Computed values

CaBSi [P-6m2], (11-20) surface, 10.6 Å film by HSE06 -> WF 3.48 eV
PtCu2Al2 [P3m1], (11-20) surface, 8.1 Å film by BLYP -> WF 4.33 eV
rhombohedral MgB(11-20) slab [R-3m], 4.7 Å film by PBEsol -> WF 3.82 eV
orthorhombic MnIn2TeO8(100) slab [Cmmm], 9.9 Å film by GAM -> WF 6.89 eV
cubic InAgAuCa(110) slab [F-43m], 9.8 Å film by r²SCAN -> WF 3.22 eV
hexagonal Mn2AsSb(11-20) slab [P-6m2], 5.6 Å film by v2-sregTM -> WF 4.56 eV
TaCoNi2, (100) film, about 7 Å thick, with Fe for the outermost Co by PBEsol -> WF 4.59 eV
Sn2AuCo3, (10-10)-oriented film, about 11 Å thick (on the ordered crystal's own axes), with Bi for the outermost Sn by mBEEF (remark: doubtful) -> WF 4.12 eV
hexagonal ZnV4GeC2(11-20) slab [P-6m2], 7.3 Å film by MVS -> WF 4.03 eV
tetragonal Sn2Ir2Ba(100) slab [I4/mmm], 4.4 Å film by PBEsol -> WF 3.76 eV
rhombohedral Al4GaAg2(11-20) slab [R-3m], 4.5 Å film by r²SCAN -> WF 4.30 eV
CrGe, (10-10) film, about 12 Å thick, with Pb for the outermost Ge by BEEF-vdW (remark: doubtful) -> WF 4.29 eV
Mo2IrNiGe2 [P-4m2], (001) surface, 18.9 Å film by r²SCAN -> WF 4.13 eV
Co2Ni7 [P-31m], (11-20) surface, 4.2 Å film by LDA -> WF 4.90 eV
tetragonal Ni4Rh5(101) slab [I4/mmm], 13.2 Å film by r²SCAN -> WF 4.72 eV
rhombohedral PtNiO3(11-20) slab [R-3], 7.7 Å film by PBEsol (remark: not the ground state) -> WF 6.36 eV